DFT results

Task: estimate the binary-encounter-Bethe (BEB) theory on Hartree-Fock orbitals with an ωB97M-V threshold result for gaseous Te(NH2) (name: amidotellurium) (remark: not checked against measurements).
Answer: electron-impact TICS at 10 eV 0.677 Å², electron-impact TICS at 12 eV 1.57 Å², electron-impact TICS at 15 eV 2.85 Å², electron-impact TICS at 20 eV 4.58 Å², electron-impact TICS at 30 eV 6.68 Å² and electron-impact TICS at 50 eV 7.94 Å²

Task: estimate the binary-encounter-Bethe (BEB) theory on Hartree-Fock orbitals with an ωB97M-V threshold result for gaseous PbI3 (name: lead triiodide) (remark: not checked against measurements; too low, as an outer core shell is left out).
Answer: electron-impact TICS at 10 eV 0.223 Å², electron-impact TICS at 12 eV 2.15 Å², electron-impact TICS at 15 eV 6.28 Å², electron-impact TICS at 20 eV 11.4 Å², electron-impact TICS at 30 eV 16.8 Å² and electron-impact TICS at 50 eV 19.5 Å²

Task: estimate the binary-encounter-Bethe (BEB) theory on Hartree-Fock orbitals with an ωB97M-V threshold result for gaseous AgH (name: silver monohydride) (remark: not checked against measurements; Hartree-Fock's electronic state may differ from DFT's).
Answer: electron-impact TICS at 10 eV 0.146 Å², electron-impact TICS at 12 eV 0.545 Å², electron-impact TICS at 15 eV 1.13 Å², electron-impact TICS at 20 eV 2.42 Å², electron-impact TICS at 30 eV 4.04 Å² and electron-impact TICS at 50 eV 5.28 Å²

Task: estimate the binary-encounter-Bethe (BEB) theory on Hartree-Fock orbitals with an ωB97M-V threshold result for gaseous PBr3 (name: phosphorus tribromide) (remark: not checked against measurements).
Answer: electron-impact TICS at 10 eV 0.0246 Å², electron-impact TICS at 12 eV 0.595 Å², electron-impact TICS at 15 eV 2.74 Å², electron-impact TICS at 20 eV 6.63 Å², electron-impact TICS at 30 eV 11.2 Å² and electron-impact TICS at 50 eV 14.4 Å²

Q: What does binary-encounter-Bethe (BEB) theory on Hartree-Fock orbitals with an ωB97M-V threshold give for gaseous PI2 (name: phosphorus diiodide) (remark: not checked against measurements)?
A: The electron-impact TICS at 10 eV is 0.289 Å², the electron-impact TICS at 12 eV is 1.65 Å², the electron-impact TICS at 15 eV is 4.33 Å², the electron-impact TICS at 20 eV is 7.94 Å², the electron-impact TICS at 30 eV is 11.9 Å² and the electron-impact TICS at 50 eV is 14.0 Å².

Task: estimate the binary-encounter-Bethe (BEB) theory on Hartree-Fock orbitals with an ωB97M-V threshold result for gaseous SbO (name: antimony monoxide) (remark: not checked against measurements).
Answer: electron-impact TICS at 10 eV 0.342 Å², electron-impact TICS at 12 eV 0.865 Å², electron-impact TICS at 15 eV 1.67 Å², electron-impact TICS at 20 eV 2.91 Å², electron-impact TICS at 30 eV 4.50 Å² and electron-impact TICS at 50 eV 5.53 Å²